Q: What does r²SCAN+rVV10 give for the (100) surface of TaCo5 in Cmmm (7.1 Å film)?
A: The surface energy γ is 2.98 J/m^2.

Q: What does DFT-PBEsol give for Sc3Rh2Al(110) in P4/mmm (film thickness 6.8 Å)?
A: The surface energy γ is 1.65 J/m^2.

Task: estimate the vdW-DF-cx result for Ni3Ge2(0001) in R-3m (film thickness 6.1 Å) (remark: doubtful: it includes the strain energy of another functional's geometry).
Answer: surface energy γ 1.68 J/m^2

Q: What does PET-OMat-S (machine-learned potential) give for Rh5Ni4(101) in I4/mmm (film thickness 13.2 Å)?
A: The surface energy γ is 2.11 J/m^2.

Task: estimate the DFT-PBEsol result for the (001) surface of YCu4 in I4/mmm (4.4 Å film).
Answer: surface energy γ 1.27 J/m^2

Q: What does DFT-r2SCAN give for FeCo5Pd2(11-20) in P3m1 (film thickness 5.1 Å)?
A: The surface energy γ is 1.95 J/m^2.

Q: What does DFT-HSE06 give for CaV3O8(110) in C2/m (film thickness 4.7 Å) (remark: doubtful: it includes the strain energy of another functional's geometry)?
A: The surface energy γ is 0.39 J/m^2.

Task: estimate the DFT-HSE06 result for the (010) surface of V6Mo2Mn in C2/m (6.4 Å film) (remark: doubtful: it includes the strain energy of another functional's geometry).
Answer: surface energy γ 3.02 J/m^2

Task: estimate the BEEF-vdW result for the (11-20) surface of TiCo2P2 in P-3m1 (7.2 Å film) (remark: doubtful: it includes the strain energy of another functional's geometry).
Answer: surface energy γ 1.91 J/m^2

Q: What does DFT-PBEsol give for the (110) surface of NiVO4 in C2/m (10.5 Å film)?
A: The surface energy γ is 0.57 J/m^2.

Task: estimate the DFT-PBEsol result for BaSI(010) in C2/m (film thickness 9.5 Å).
Answer: surface energy γ 0.29 J/m^2

Q: What does PET-OMAD-S (machine-learned potential) give for SrNiF6(11-20) in R-3m (film thickness 7.1 Å)?
A: The surface energy γ is 0.18 J/m^2.